Simulation summary

amorphous HfO2 with 6.7 OH per nm², reaction [C6H6N]* + HfCpCl3 → Cl* + [C6H6N]Hf(C5H5)Cl2 (HfCpCl3 = trichloro(cyclopentadienyl)hafnium) at a full inhibitor layer of aniline (bound by aniline + OH* → C6H6N* + H2O; 4.2 per nm²), 1.19 nm² cell by r2SCAN+rVV10 (remark: one patch of a glass that a learned potential made) => shorter forming-or-breaking Hf-N distance at the TS 2.26 Å, reacting Hf-N distance at the transition state (longer of two) 3.13 Å, shorter forming-or-breaking Cl-Hf distance at the TS 2.62 Å, reacting Cl-Hf distance at the transition state (longer of two) 2.76 Å